formula & method & remark & minimum Y–S distance for defect charge +1 [angstrom] & q_Bader(Y), charge state +1 [e] & minimum H–S distance for defect charge +1 [angstrom] & height of hydrogen above the surface atomic plane of the 2D layer (charge state +1) [angstrom] & q_Bader(H), charge state +1 [e] & minimum Y–S distance for defect charge 0 [angstrom] \\
\hline
yttrium substituting for molybdenum next to one hydrogen adatom in free-standing monolayer 2H-MoS2 & HSE06 & the same atoms are lower as another defect; such sites, shapes and spins missed their lab check & 2.59 & 1.80 & 1.35 & 1.25 & 0.10 & 2.57 \\